Computed values

Within DFT (r2SCAN), SnPbSi2O8 in Cmmm is found to have a harmonic average of the effective mass of holes over crystal directions of 1.469 mₑ.
LiTaRuGe in F-43m was studied in rMS-RPBEl, where its harmonic average of the effective mass of holes over crystal directions equals 0.588 mₑ.